First-principles data

| formula | space group | system | theory | remark | result |
|---|---|---|---|---|---|
| barium calcium fluoride Ba$_{2}$CaF$_{6}$ | Immm | potassium substituting for barium | r2SCAN with HSE06 band edges | further charges may be stable | zero phonon line (electron capture at charge 0) 7.11 eV; relaxation energy (electron capture at charge 0) 2.71 eV; mean phonon energy (electron capture at charge 0) 56 meV; lower bound on the Huang Rhys factor (electron capture at charge 0) 48.4; classical barrier to nonradiative capture (electron capture at charge 0) 1.79 eV; emission peak if radiative (electron capture at charge 0) 4.40 eV |
| smirnite (Bi$_{2}$O$_{5}$Te) | - | native tellurium interstitial, Δμ at the growth limit of lowest defect ΔH$_{f}$ | r2SCAN+rVV10 with HSE06 band edges | - | formation energy with Fermi level at valence band top (charge +4) -4.20 eV; formation energy with Fermi level at valence band top (charge +2) -0.38 eV; formation energy with Fermi level at valence band top (charge +1) 2.09 eV; formation energy with Fermi level at valence band top (charge 0) 3.44 eV |
| Co$_{2}$GeNSr(112) slab | Cmcm | Co-terminated, with Ge beneath | r²SCAN | - | moment within spheres of topmost atoms (Co) 1.19 μB |
| Ca-Mg-Zn compound Ca$_{5}$MgZn$_{2}$ | I4/mcm | (101) surface plane, terminated by a half layer of Ca, with Ca and Zn beneath | r²SCAN | - | surface energy 0.7 J/m² |
| Sr0.75Ba0.25Bi2Ta2O9 | I4/mmm | random alloy | HSE | The cell didn't keep the structure that is given, since the atoms of one kind of site moved 0.44 Å together, so its values are those of a distorted form | gaps to the conduction edge at other points (zone-boundary point k = (0, 0, 1)) 3.75 eV |
| delta′-O$_{3}$SiSr | - | hydrogen interstitial, Δμ at the growth limit of lowest defect ΔH$_{f}$ | r2SCAN with HSE06 band edges | - | formation energy with Fermi level at valence band top (charge +1) -2.34 eV; formation energy with Fermi level at valence band top (charge -1) 6.36 eV |
| CaGeLi$_{2}$O$_{4}$ | I$\bar{4}$2m | oxygen vacancy defect | DD-RSH-CAM | further charges may be stable | transition level above valence band (+2/+1) 3.84 eV; transition level below conduction band (+2/+1) 4.35 eV; transition level above valence band (+1/0) 3.99 eV; transition level below conduction band (+1/0) 4.20 eV |
| KHfS2F | P21/m | Hf vacancy | r2SCAN with HSE06 band edges | - | unpaired electrons (charge +3) 1; unpaired electrons (charge +2) 0.00; unpaired electrons (charge +1) 1; unpaired electrons (charge 0) 0.00; unpaired electrons (charge -2) 0.00; unpaired electrons (charge -4) 0.00 |